At the hybrid DFT (HSE06) level, WAl₅ (space group R32) shows a DOS within ~0.2 eV of EF of 0.256 states/eV per atom.
According to MS-B86bl, Ga2Al2P3Sb (space group R3m) has an electron band mass of 0.15 m₀.
At the hybrid DFT (HSE06) level, MgSiO3 post-perovskite (space group Cmcm) (at 1.5 GPa) shows an absorption edge at α = 10 μm⁻¹ of 8.534 eV, a R at 589 nm of 6.828 %, a n at 589 nm of 1.708, an Im(ñ) at 589 nm of 0.000, a n at 193 nm of 1.839 and an Im(ñ) at 193 nm of 0.000. Experiment gives MgSiO3 (clinoenstatite) at ambient pressure a refractive index of 1.66 (at 589 nm, single listed index).
At the PET-OMat-S (machine-learned potential) level, Ba₄Sr₃MgGe₄ (space group Pm) (remark: without LO-TO splitting) shows a highest-frequency Γ mode without LO–TO splitting of 181 cm⁻¹.
According to DFT-PBEsol, Cd₂Zn₂Se₃Te (space group C2) (-1% biaxial strain parallel to (001)) has a theoretical band gap of 0.74 eV.
According to DFT (r2SCAN), Li₃VO₄ (space group I4̄2m) (remark: doubtful) has an electron band mass of 5.33 m₀.
According to DFT (r2SCAN), Fe₄Pt₆CoNi (space group P4/mmm) (pressure: 8 GPa) has an average volume per atom of 13.2 Å^3/atom.
According to DFT (r2SCAN), YRh₂Al₂ (space group I4/mmm) has a ΔHf of -0.92 eV atom⁻¹.
According to r²SCAN+D3(BJ), ZrSn₃Se₈ (space group P3̄m1) has a density ρ of 5.697 g cm⁻³, an average nearest-neighbor distance of 2.707 angstrom, a unit-cell parameter a of 7.647 angstrom, a c of 6.211 angstrom and an average distance from the Zr site to its 6 nearest neighbors of 2.712 angstrom.
At the MACE-MPA-0 (machine-learned potential) level, VW (space group R3̄m) shows an average volume per atom of 15.3 Å^3/atom.
According to DFT (r2SCAN), ZnAu (space group P4/mmm) (using the TaAu cell parameters) has an elastic Debye temperature θD of 115.1 K.
According to hybrid DFT (HSE06), SrNbNO₂ (space group I4/mcm) has an average volume per atom of 12.9 Å^3/atom.